At the PBE0-D3(BJ)/SMD//B3LYP-D4 level, the reaction of Si(OH)₃-OPO(OH)₂ (phosphosilicate glass model cluster) with liquid water to break the Si–O bond (in neat water with 3 additional explicit waters, associative route) (remark: this method missed its lab check) shows a Gibbs energy barrier at 25 °C (largest rise from the reactants or any minimum reached first) of 49.6 kJ/mol and a log10 of the Eyring rate per bond in s⁻¹ (25 °C, in pure water) of 4.1. At the r2SCAN-D4/SMD//B3LYP-D4 level, the aqueous SiF₃-OSi(NH₂)₃ + HF + H₃O⁺ reaction (Si–O cleavage, silicon oxynitride cluster model) (reactants plus 3 explicit H2O, preformed etchant complex conc. 1 M, associative mechanism) (remark: this method missed its lab check) shows a Gibbs energy barrier at 25 °C (largest rise from the reactants or any minimum reached first) of 34.7 kJ/mol and a log10 of the Eyring rate per bond in s⁻¹ (25 °C, 1 mol/L of preassociated etchant) of 6.7. At the PBE0-D3(BJ)/SMD//B3LYP-D4 level, the aqueous cleavage of the Zr-O bond of ZrF3-OZr(OH)3 (a cluster model of ZrO2) by HF with H3O⁺ (3 further explicit waters, etchant at 1 mol/L, its parts already together, an alternative to the lowest path found, a path on which the metal first binds the new group) (remark: this method missed its lab check; the metal has fewer neighbors than in many solids, so may react far more easily than its film; the metal may hold too few waters; ωB97M-V's barriers on metals are below measured ones; forms with a further bridge, which can be much lower, were left out) shows a Gibbs energy barrier at 25 °C (largest rise from the reactants or any minimum reached first) of 51.9 kJ/mol. At the LC-ωPBE-D3(BJ)/SMD//B3LYP-D4 level, NH₃-induced splitting of Ge(OH)₃-OGe(OH)₃ (GeO₂ model cluster) at its Ge–O bond under aqueous conditions (3 added explicit waters, c(etchant) = 1 mol/L, along the associative path) (remark: this method missed its lab check) shows a Gibbs energy barrier at 25 °C (largest rise from the reactants or any minimum reached first) of 60.5 kJ/mol and a log10 of the Eyring rate per bond in s⁻¹ (25 °C, 1 mol/L of etchant) of 2.2.